Task: estimate the PBEsol result for Br substituting for O (next to 1 Nb) in KNbO3 [P4mm] (1 in 18).
Answer: cell length a 3.952 Å, cell parameter along the c axis 4.379 Å, mean separation between the doped site and its nearest neighbour (NN) 2.643 Å and relative variation of the volume per atom 6.741 %